Stillinger-Weber (force field) run on ordered Zn₀.₅Cd₀.₅Te₀.₅Se₀.₅ (Pmm2) finished: volume = 28.0 Å3/atom